amorphous In-Zn oxide (In:Zn = 1:3), O atom (bonded to 4 Zn; 3.70 Å from the defect) at interstitial H (charge -1; as a hydroxyl; nearest metals In at 2.4 Å, In at 2.5 Å, Zn at 2.6 Å, Zn at 2.8 Å and In at 3.0 Å) by LAK on r²SCAN geometries (remark: such values missed their lab check; a learned potential made the glass; it may ionize in a larger cell; metals trap two of the electrons, and in HSE06 such forms are almost never as stable as charge +1) → ¹⁷O QCC (C_Q) 2.95 MHz
amorphous mixed oxide of indium, gallium and zinc in the atomic proportions 1:1:2, O atom (bonded to 1 In and 2 Ga; 2.93 Å from the defect) at an O vacancy (charge +2; the missing O was bonded to 1 Ga and 3 Zn; nearest metals Zn at 2.2 Å, Zn at 2.3 Å, Zn at 2.3 Å, Ga at 2.7 Å and Zn at 3.2 Å) by r²SCAN (remark: such values missed their lab check; a learned potential made the glass) → ¹⁷O QCC (C_Q) 5.16 MHz, EFG asymmetry parameter η 0.44
a-GaZnO (Ga:Zn = 1:5), O atom (bonded to 2 Ga and 1 Zn; 2.78 Å from the defect) at an O vacancy holding one H (charge +1; as H on metal; the missing O was bonded to 1 Ga and 3 Zn; nearest metals Ga at 1.8 Å, Zn at 2.1 Å, Zn at 2.6 Å, Zn at 2.8 Å and Ga at 3.2 Å) by r²SCAN (remark: such values missed their lab check; a learned potential made the glass) → ¹⁷O QCC (C_Q) 5.58 MHz, EFG asymmetry parameter η 0.63
amorphous In-Ga-Zn oxide (In:Ga:Zn = 4:1:1), O atom (bonded to 1 In, 1 Ga and 1 Zn; 3.76 Å from the defect) at an O vacancy (charge +2; the missing O was bonded to 2 In, 1 Ga and 1 Zn; nearest metals Zn at 2.2 Å, Ga at 2.3 Å, In at 2.5 Å, In at 2.5 Å and Ga at 3.2 Å) by HSE06 on r²SCAN geometries (remark: such values missed their lab check; a learned potential made the glass; includes a lasting rearrangement of the glass) → ¹⁷O QCC (C_Q) 5.43 MHz
a-InZnO (In:Zn = 5:1), O atom (of a hydroxyl; neighbours In at 2.12 Å (which has 5 O), In at 2.21 Å (6 O); H at 0.993 Å; 0.99 Å from the defect) at interstitial H (charge +1; as a hydroxyl; nearest metals In at 2.6 Å, In at 2.7 Å, In at 2.8 Å, In at 2.9 Å and In at 3.1 Å) by HSE06 on r²SCAN geometries (remark: such values missed their lab check; a learned potential made the glass; the sign means little, as η is near 1) → ¹⁷O QCC (C_Q) 5.32 MHz, EFG asymmetry parameter η 0.87
a-InZnO (In:Zn = 2:1), O atom (bonded to 3 In and 1 Zn at 2.04 to 2.17 Å) (the higher in coupling of 2 such), no defects, quench #5 by r²SCAN with semicore states (remark: such values missed their lab check; a learned potential made the glass) → ¹⁷O QCC (C_Q) 3.50 MHz
amorphous In-Zn oxide (In:Zn = 1:2), O atom (bonded to 3 In and 1 Zn; to 3 In and 2 Zn without the defect; 2.86 Å from the defect) at an O vacancy holding one H (charge -1; as H on metal; the missing O was bonded to 3 In and 2 Zn; nearest metals In at 1.8 Å, Zn at 2.1 Å, In at 2.3 Å, In at 2.8 Å and Zn at 2.9 Å) by r²SCAN (remark: such values missed their lab check; a learned potential made the glass; it may ionize in a larger cell; metals trap two of the electrons, and in HSE06 such forms are almost never as stable as charge +1) → ¹⁷O QCC (C_Q) 1.76 MHz, EFG asymmetry parameter η 0.29
amorphous mixed oxide of indium, gallium and zinc in the atomic proportions 1:2:1, O atom (neighbours Ga at 1.85 Å (which has 4 O), Ga at 2.08 Å (5 O), In at 2.12 Å (5 O); 2.16 Å from the defect) at an O vacancy (charge +2; the missing O was bonded to 1 In and 3 Ga; nearest metals In at 2.0 Å, Ga at 2.3 Å, Ga at 2.3 Å, Ga at 2.6 Å and Ga at 3.4 Å) by LAK on r²SCAN geometries (remark: such values missed their lab check; a learned potential made the glass; includes a lasting rearrangement of the glass) → ¹⁷O QCC (C_Q) 4.26 MHz, EFG asymmetry parameter η 0.50